DFT results

With DD-r²SCAN, we obtain for a N interstitial defect (N_i) in β-Ga2O3 in C2/m (spin magnetic moments of 1 and 0 μB in charge states 0 and -1, respectively, metastable in charge state -1) (remark: the host also self-traps holes; such barriers missed their lab check, and real ones can be far lower) an Eb (Marcus), hole capture, q = -1 of 1.69 eV.
With DD-r²SCAN, we obtain for a S dopant on a Si site (S_Si) in 4H-SiC (Si site with quasi-cubic stacking, spin magnetic moments of 0 μB in the 0 charge state and 1 μB in the -1 charge state, with the 0 state in a metastable atomic configuration) (remark: such barriers missed their lab check, and real ones can be far lower) a Marcus-theory energy barrier to electron capture, initial charge 0 of 0.00 eV.
With HSE06, we obtain for Os on Hf's site in monoclinic HfO2 in P21/c (net spin 0 μB at charge -2 and 1 μB at charge -3) (remark: a lower electronic state was found; one charge is never the lowest (negative U); one vibration describes it poorly; the host also self-traps holes; from an extrapolated curve; such barriers missed their lab check, and real ones can be far lower) an Eb (Marcus), hole capture, q = -3 of 0.53 eV.
Calculations on a Ti interstitial defect (Ti_i) in diamond cubic Si (spin state with total moment 2 μB for defect charge +2 and 3 μB for defect charge +1) with HSE06 (remark: this level is far from its measurements; such barriers missed their lab check, and real ones can be far lower) yield an Eb (Marcus), hole capture, q = +1 of 0.02 eV.
Calculations on a defect pair of a vacant Ga site and a vacant N site (Va_Ga–Va_N) in wurtzite GaN (spin state with total moment 2 μB for defect charge +2 and 1 μB for defect charge +1) with HISS (remark: such barriers missed their lab check, and real ones can be far lower) yield a Marcus-theory energy barrier to electron capture, initial charge +2 of 1.52 eV and an Eb (Marcus), hole capture, q = +1 of 0.09 eV.
Calculations on a defect pair of Si on the N site and a vacant N site (Si_N–Va_N) in beta-Si3N4 (N sites with 3 Si ligands, mean bond length 1.73 Å, and 3 Si ligands, mean bond length 1.74 Å, net spin moment 0 μB when the charge is +2 and 1 μB when it is +1, metastable geometry at charge +1) with r2SCAN (remark: such barriers missed their lab check, and real ones can be far lower) yield a Marcus-theory energy barrier to electron capture, initial charge +2 of 0.99 eV, a classical activation energy for hole capture at charge +1, from the CC diagram of 0.52 eV and an Eb (Marcus), hole capture, q = +1 of 0.41 eV.
Calculations on a C interstitial defect (C_i) in wurtzite AlN in P63mc (spin magnetic moments of 0 and 1 μB in charge states +2 and +1, respectively, metastable in charge state +2) with HSE06 (remark: the carrier changes its orbital on the way; one vibration describes it poorly; such barriers missed their lab check, and real ones can be far lower) yield an Eb (Marcus), hole capture, q = +1 of 0.08 eV.
With HISS, we obtain for substitutional Au (Au_Ge) in diamond-cubic Ge in Fd-3m (spin state with total moment 1 μB for defect charge 0 and 0 μB for defect charge -1) (remark: the spin is unsure; other motions may carry the capture; such barriers missed their lab check, and real ones can be far lower) an Eb (Marcus), hole capture, q = -1 of 0.12 eV.